Calculated properties

Compound & Symmetry & System & Theory & Remark & Result \\
\hline
wurtzite Al0.67Sc0.33N alloyed with Ga at 8.33% of the cation sites & - & (0001)-oriented film at -1% biaxial strain, single Al28Sc16Ga4N48 special quasirandom structure & r²SCAN+rVV10 & not checked against measurements & basal-plane static dielectric constant at fixed strain 9.47; static dielectric constant along c at fixed strain 12.32 \\
ZnInGaO4 & R3m & vacancy on Ga's site, ordered model, charge -3, no free-carrier scattering, 1e20 defects/cm³, averaged over directions & r²SCAN + T-matrix and Boltzmann transport & this method missed its lab check on dopants that give free carriers; the defect's scattering is probably a little low; the real, disordered material conducts heat much less well; a lower structure may have been missed; this charge state may not be the stable one & κph at 300 K for a 20 nm phonon-boundary scattering length 4.41 W m⁻¹ K⁻¹; κph at 300 K for a 100 nm phonon-boundary scattering length 7.02 W m⁻¹ K⁻¹; κph at 300 K for a 1000 nm phonon-boundary scattering length 11.4 W m⁻¹ K⁻¹ \\
wurtzite-type ZnO(10-10), clean surface & - & ligand transfer O* + Hhfac → O-H* + hfac*, which hands hfac to a top Zn atom (originally bonded to 3 O), cell area 1.34 nm² & r²SCAN+rVV10 & the saddle covers only a later part of the step; the saddle may be that of another motion & net Bader charge on the reacting Zn atom at the saddle point 1.36 e; net Bader charge on the reacting H atom at the saddle point 0.60 e \\
monoclinic hafnium oxide & P2_1/c & vacancy on the O sublattice, threefold O site, neutral, 1e20 defects/cm³ & r²SCAN + T-matrix and Boltzmann transport & this method missed its lab check; the host's anharmonic force constants fit less well than usual; a lower structure may have been missed; this charge state may not be the stable one & mean phonon-defect scattering rate τ⁻¹ at a frequency of 1.5 THz 1.9 ns⁻¹; mean phonon-defect scattering rate τ⁻¹ at a frequency of 2 THz 8.9 ns⁻¹; mean phonon-defect scattering rate τ⁻¹ at a frequency of 3 THz 37 ns⁻¹; mean phonon-defect scattering rate τ⁻¹ at a frequency of 4 THz 31 ns⁻¹; mean phonon-defect scattering rate τ⁻¹ at a frequency of 6 THz 41 ns⁻¹; mean phonon-defect scattering rate τ⁻¹ at a frequency of 8 THz 61 ns⁻¹ \\